{"formula": "MgZrCo4", "sg": "F-43m", "case": "Al_Mg defect, 1 in 4", "xc": "PBEsol+DMFT", "highest long-lived on-site d-electron moment in the paramagnetic (PM) phase [Bohr magnetons]": 0.412, "maximum short-time (τ = 0) d-shell moment [Bohr magnetons]": 1.489}
{"formula": "CoNiZn2", "sg": "Fm-3m", "xc": "PBEsol", "B_0 [GPa]": 181}
{"formula": "CaPdCuGa2", "sg": "I-4m2", "xc": "LDA", "cell volume per atom [Å3/atom]": 17.2}
{"formula": "ZnIn4P4S", "sg": "R3m", "xc": "WC", "remark": "doubtful: it includes the strain energy of another functional's geometry", "heat of formation [eV atom⁻¹]": -0.27}
{"formula": "Ca2AuGe2", "sg": "C2/m", "case": "Ta_Ca defect (11-fold site), 1 in 12", "xc": "BEEF-vdW", "electronic DOS in a window of about ±0.4 eV centered on the Fermi energy [states/eV per atom]": 0.312}
{"formula": "Sc4CuC2Sb", "sg": "P-6m2", "case": "neutral C vacancy, 32-atom cell", "xc": "PBEsol", "electronic DOS in a window of about ±0.4 eV centered on the Fermi energy [states/eV per atom]": 0.590}
{"formula": "W5Al", "sg": "C2/m", "xc": "OFR2", "electronic DOS in a window of about ±0.4 eV centered on the Fermi energy [states/eV per atom]": 0.528}
{"formula": "CsLiSeO4", "sg": "F-43m", "xc": "PBEsol", "heat of formation [eV atom⁻¹]": -1.48}